| compound | space group | theory | orientationally averaged effective hole mass (harmonic average) [m_0] | Voigt–Reuss–Hill shear modulus [GPa] | modulus of elasticity (Hill average) [GPa] | Hill-averaged Poisson ratio | longitudinal acoustic velocity (polycrystalline average) [km s⁻¹] |
|---|---|---|---|---|---|---|---|
| BiBr₅Sr₄ | C2/m | DFT-PBEsol | 0.424 | 8.32 | 20.63 | 0.240 | 2.397 |